First-principles data

r2SCAN meta-GGA predicts that substitutional Bi on the W site in amorphous W36Si14N50 (averaged over sites) (remark: a learned potential made the glass) has a Bader charge on the Bi atom of 0.81 e, a VB(Bi) of 20.2 Å^3, a magnetic moment per Bi atom of 0 Bohr magnetons and a shortest Bi–X distance (X = any atom) of 2.29 Å.
r2SCAN meta-GGA gives Bi on Ru's site in Ru2Al3 (I4/mmm) a Bader charge on Bi of -0.91 e, a μ(Bi) of 0 Bohr magnetons, a relaxation volume of 16.0 Å^3, a shortest Bi-Al interatomic distance of 2.79 Å and a shortest Bi-Ru interatomic distance of 2.86 Å.